Relaxed structures from a DFT study of the etch step (*Ge)2GeBr2 → the surface without it + GeBr2(g) (GeBr2 leaving; once the site has reacted with 1 HBr) on Ge(111), with one Br on each top Ge atom

They can include metastable forms, forms that only their symmetry keeps from distorting, and reference structures, such as a clean host or a free molecule. Many lattices were held, and may come from another functional. Learned potentials proposed many of the starting structures, and made any amorphous part.

A slab (10 Br, 54 Ge and 10 H atoms), relaxed in r2SCAN+rVV10 with the first 27 atoms held:
74
Lattice="11.9997 0 0 -5.9999 10.3921 0 0 0 27.5" pbc="T T F"
H 0 0 6
H 4 0 6
H 8 0 6
H -2 3.464 6
H 2 3.464 6
H 6 3.464 6
H -4 6.928 6
H 0 6.928 6
H 4 6.928 6
Ge 0 0 7.541
Ge 4 0 7.541
Ge 8 0 7.541
Ge -2 3.464 7.541
Ge 2 3.464 7.541
Ge 6 3.464 7.541
Ge -4 6.928 7.541
Ge 0 6.928 7.541
Ge 4 6.928 7.541
Ge 0 2.309 8.358
Ge 4 2.309 8.358
Ge 8 2.309 8.358
Ge -2 5.773 8.358
Ge 2 5.773 8.358
Ge 6 5.773 8.358
Ge -4 9.237 8.358
Ge 0 9.237 8.358
Ge 4 9.237 8.358
Ge 0.002 2.313 10.792
Ge 4.011 2.309 10.791
Ge 8 2.318 10.794
Ge -1.999 5.772 10.798
Ge 2.009 5.793 10.796
Ge 5.992 5.793 10.797
Ge -3.998 9.221 10.809
Ge 0.016 9.22 10.81
Ge 3.996 9.245 10.774
Ge 2.004 1.145 11.604
Ge 6.005 1.14 11.62
Ge 9.999 1.166 11.614
Ge 0.012 4.624 11.613
Ge 3.999 4.617 11.618
Ge 7.988 4.631 11.623
Ge -1.996 8.073 11.656
Ge 2.034 8.088 11.674
Ge 5.963 8.096 11.668
Ge 2.011 1.066 14.043
Ge 6.031 1.062 14.072
Ge 9.997 1.253 14.064
Ge 4.019 4.483 14.059
Ge 0.055 4.634 14.062
Ge 7.963 4.645 14.076
Ge -1.984 7.999 14.116
Ge 2.441 8.009 14.111
Ge 5.623 8.061 14.109
H 4.028 5.905 14.671
Ge 1.991 3.378 14.845
Ge 6.03 3.369 14.849
Ge 0.23 6.949 14.848
Ge 2.077 10.331 14.811
Ge 5.946 10.389 14.811
Ge -1.993 3.567 14.863
Ge 7.786 6.964 14.856
Ge -1.988 10.318 14.865
Br 0.027 0.075 17.121
Br 2.028 3.466 17.146
Br 2.098 10.343 17.141
Br -1.999 3.515 17.17
Br 5.982 3.481 17.156
Br 0.148 6.909 17.165
Br 7.846 6.94 17.185
Br -1.979 10.374 17.174
Ge 4.301 7.499 18.288
Br 3.9 5.58 19.588
Br 4.541 9.043 20.044

A slab (8 Br, 53 Ge and 10 H atoms), relaxed in r2SCAN+rVV10 with the first 27 atoms held:
71
Lattice="11.9997 0 0 -5.9999 10.3921 0 0 0 27.5" pbc="T T F"
H 0 0 6
H 4 0 6
H 8 0 6
H -2 3.464 6
H 2 3.464 6
H 6 3.464 6
H -4 6.928 6
H 0 6.928 6
H 4 6.928 6
Ge 0 0 7.541
Ge 4 0 7.541
Ge 8 0 7.541
Ge -2 3.464 7.541
Ge 2 3.464 7.541
Ge 6 3.464 7.541
Ge -4 6.928 7.541
Ge 0 6.928 7.541
Ge 4 6.928 7.541
Ge 0 2.309 8.358
Ge 4 2.309 8.358
Ge 8 2.309 8.358
Ge -2 5.773 8.358
Ge 2 5.773 8.358
Ge 6 5.773 8.358
Ge -4 9.237 8.358
Ge 0 9.237 8.358
Ge 4 9.237 8.358
Ge 0.002 2.312 10.793
Ge 4.002 2.312 10.794
Ge 8 2.315 10.794
Ge -1.997 5.77 10.797
Ge 2.01 5.796 10.797
Ge 5.994 5.795 10.797
Ge -4.001 9.226 10.809
Ge 0.018 9.233 10.808
Ge 3.996 9.244 10.776
Ge 1.999 1.148 11.618
Ge 6.002 1.15 11.62
Ge 10 1.164 11.621
Ge 0.015 4.624 11.613
Ge 3.997 4.62 11.619
Ge 7.989 4.628 11.615
Ge -1.991 8.078 11.64
Ge 2.03 8.092 11.674
Ge 5.965 8.098 11.668
Ge 1.991 1.065 14.064
Ge 6.021 1.075 14.068
Ge 9.996 1.25 14.074
Ge 4.009 4.487 14.06
Ge 0.049 4.638 14.065
Ge 7.966 4.641 14.067
Ge -1.982 8.008 14.096
Ge 2.421 8.027 14.112
Ge 5.631 8.049 14.104
H 4.022 5.907 14.67
Ge 6.025 3.379 14.849
Ge 0.222 6.954 14.844
Ge 7.803 6.96 14.838
Ge 2.065 10.346 14.816
Ge 5.93 10.37 14.84
Ge 1.985 3.382 14.853
Ge -1.993 3.565 14.866
Ge -1.994 10.323 14.858
Br 7.914 6.928 17.148
Br 2.039 10.371 17.136
Br 3.994 -0.001 17.167
Br -1.979 3.507 17.176
Br 2.013 3.478 17.161
Br 5.988 3.479 17.163
Br 0.115 6.907 17.152
Br 5.993 10.39 17.153
